At the PET-MAD-S 1.6 (machine-learned potential) level, Pb$_{5}$SnTe$_{6}$ [C2/m, no. 12] (remark: without LO-TO splitting) shows a highest optical phonon frequency at Γ of 107 cm-1.